## MnBi2Se2Te2, sheet
vdW-DF2 results
ionization energy: 5.56 eV

## Cd₃HgS₂Se₂ (P3m1, no. 156)
PBE results
volume: 28.0 A^3/atom

## Mo₃HfN₄ (P3̄m1, no. 164), (0001) plane strained biaxially by -1.5%
r2SCAN results
unit cell dimension a: 2.855 Å
c: 11.54 Å
density ρ: 10.64 g/cc
mean NN distance: 2.178 Å
shortest N–neighbor distance in the first coordination shell: 2.168 Å
maximum first-shell N–neighbour separation r_max: 2.247 Å

## Sn₈AuPd (C222, no. 21), (010) plane strained biaxially by -1.6%
rSCAN results
volume: 24.4 A^3/atom

## lutetium orthoaluminate (R3̄c, no. 167), constrained to the ScAlO₃ lattice
r2SCAN results
mean NN distance: 1.911 Å
Lu-site bond length averaged over the 3 nearest neighbours: 2.153 Å

## Ta₃HfSi₄ (Pmm2, no. 25)
PBEsol results
DOS within ~0.2 eV of EF: 0.420 states/eV per atom

## CsInCl4 (P42/nmc), -1.5% biaxial strain in the (001) plane
PBEsol results
εzz (z normal to the (001) plane): 0.595 %

## GaSrGeH (P3m1, no. 156)
HSE06@PBE results
calculated lowest direct bandgap: 0.830 eV